At the r2SCAN level, GaSb (space group F$\bar{4}$3m) (fully relaxed (001)[110] shear deformation) shows a shortest Ga–Sb bond length at peak stress among bonds present in the unstrained crystal of 2.58 Å and a max. Ga-Sb interatomic distance at max. stress (zero-strain neighbor list) of 2.88 Å.